Al2GaBNP3 [Amm2]
functional: PBE
remark: doubtful: it includes the strain energy of another functional's geometry
E_mix (ref. Ga3BNP3 and Al3BNP3, both Amm2): 18.23 meV per atom